First-principles data

compound & symmetry & system & theory & remark & substitution energy [eV] \\
\hline
TaS2 & R-3m & W substituting for Ta, 1 in 8 & GAM & doubtful: it includes the strain energy of another functional's geometry & 1.67 \\
HfO2 & Pca21 & H substituting for O (4-fold site), 1 in 16 & r2SCAN & - & 6.37 \\
monoclinic Al$_3$AsSb$_2$ & Pm, No. 6 & Mg$_\text{Al}$ (site 4 of 6), 1 in 12 & PBEsol & - & 0.27 \\
MgLu2TiO6 & P21/c & Sc substituting for Ti, 1 in 4 & PBEsol & - & 2.13 \\